Al2In2ScN5 (Cm, no. 8) | PBEsol | orientationally averaged electronic relative permittivity εr,∞ 6.300 | long-wavelength refractive index n∞ averaged over polarisation directions 2.510